DFT results

When Ti6Ru5Ir [No. 71] is calculated with GGA-PBEsol, the D(E) averaged from about 0.4 eV below to about 0.4 eV above EF is 0.477 states/eV per atom, the GH is 116.3 GPa, the polycrystalline Young's modulus (Hill) is 300.0 GPa, the Poisson's ratio (Voigt–Reuss–Hill average) is 0.290, the longitudinal wave velocity of the polycrystalline aggregate is 6.396 km s⁻¹ and the transverse wave speed cT in a polycrystalline solid is 3.478 km s⁻¹.
When CoTe [P4/nmm] is calculated with r²SCAN+rVV10, the D(E) averaged from about 0.4 eV below to about 0.4 eV above EF is 0.833 states/eV per atom.
When LaCoIr [No. 74] is calculated with DFT-LDA, the D(E) averaged from about 0.4 eV below to about 0.4 eV above EF is 1.238 states/eV per atom.
When Hf2ZrC3 [No. 164] is calculated with r²SCAN+SOC, the D(E) averaged from about 0.4 eV below to about 0.4 eV above EF is 0.126 states/eV per atom.
When HfNi2Te3 [No. 12] is calculated with DFT-LDA, the D(E) averaged from about 0.4 eV below to about 0.4 eV above EF is 0.825 states/eV per atom.
We ran r²SCAN on Lu_{Sc} (4-fold site) in Sc2CrC2 [No. 12] (1 in 12) and found that its D(E) averaged from about 0.4 eV below to about 0.4 eV above EF is 0.553 states/eV per atom.
We ran GGA-PBEsol on Si substituting for Ga (site 1 of 3) in Sr2Cu3Ga4Ge [P-4m2] (6.25% Si) and found that its D(E) averaged from about 0.4 eV below to about 0.4 eV above EF is 0.377 states/eV per atom.
When CrRh2 [No. 141] is calculated with GGA-PBEsol, the D(E) averaged from about 0.4 eV below to about 0.4 eV above EF is 1.042 states/eV per atom, the spin polarization ratio near the Fermi energy is 27.93 %, the GH is 159.6 GPa, the polycrystalline Young's modulus (Hill) is 395.7 GPa, the elastic modulus C11 is 416.5 GPa and the elastic modulus C12 is 191.5 GPa.
We ran GGA-PBEsol on neutral Vac_{V} (site 1 of 2) in V4AuCuC2 [No. 187] (32-atom cell) and found that its D(E) averaged from about 0.4 eV below to about 0.4 eV above EF is 0.752 states/eV per atom.
When Sc_{Zr} in YZrZn [No. 63] (1 in 12) is calculated with r²SCAN, the D(E) averaged from about 0.4 eV below to about 0.4 eV above EF is 0.807 states/eV per atom.
We ran optB88-vdW on W_{Mo} in Nb2Mo2AlC3 [No. 194] (25% W) and found that its D(E) averaged from about 0.4 eV below to about 0.4 eV above EF is 0.487 states/eV per atom.
When neutral V_{Mg} in SrMg2Ag9 [No. 166] (48-atom cell) is calculated with GGA-PBEsol, the D(E) averaged from about 0.4 eV below to about 0.4 eV above EF is 0.343 states/eV per atom.
We ran mBEEF on W substituting for V in Nb6VPd [I4/mmm] (1 in 4) and found that its D(E) averaged from about 0.4 eV below to about 0.4 eV above EF is 0.976 states/eV per atom.
When Au2Sn2Sb [No. 36] is calculated with HSE, the D(E) averaged from about 0.4 eV below to about 0.4 eV above EF is 0.341 states/eV per atom.
We ran MS-B86bl on Hf substituting for Y in Y3AuAl3Ge2 [P31m] (1 in 9) and found that its D(E) averaged from about 0.4 eV below to about 0.4 eV above EF is 0.454 states/eV per atom.
We ran r²SCAN on Zr5C4N [C2/m] and found that its D(E) averaged from about 0.4 eV below to about 0.4 eV above EF is 0.160 states/eV per atom.